DFT results

Compound & Space group & System & Method & Remark & Result \\
\hline
Nb₄N₃ & I4/mmm, No. 139 & point defect Znᵢ & DFT-r2SCAN & - & net Bader charge of zinc -0.89 e; magnetic moment on the Zn atom 0 Bohr magnetons; relaxation volume 12.5 Å³; shortest Zn-Nb interatomic distance 2.36 Å \\
Ta₂N & P3̄1m, No. 162 & point defect Zn_{N}, the lowest of the inequivalent sites & DFT-r2SCAN & - & net Bader charge of zinc -1.35 e; magnetic moment on the Zn atom 0 Bohr magnetons; relaxation volume 14.6 Å³; shortest Zn-Ta interatomic distance 2.39 Å \\
Zn atom inserted into amorphous Zn₂SiO₄ & - & charge 0, mean over cells' lowest sites & DFT-r2SCAN & a learned potential made the glass; charge or spin leaves the guest in some cells & QB(Zn) 1.18 e; spin moment of the whole cell (N↑ − N↓) 0.0 Bohr magnetons \\
hydroxylated wurtzite ZnO(0001) (5.6 bridging OH/nm²) & - & surface Zn atom (bonded to 4 O, and to O of the adsorbate; 1.1 Å below the adsorbate-free surface's top heavy atom) beside the adsorbed product of the step OH* + H2O2 → OOH* + H2O, coverage 0.92 per nm² & r²SCAN on r²SCAN+rVV10 geometries & the slab has an unscreened polarization field; the product may have lower forms & Bader atomic charge q(Zn) in the electronic ground state 1.33 e; Q_Bader of Zn (final state, incl. core-hole charge) 1.89 e \\